| compound | space group | system | functional | DOS within ~0.4 eV of E_F [states/eV per atom] |
|---|---|---|---|---|
| AlB₂P₃ | P3m1 | at 10 gigapascals | HSE | 0.102 |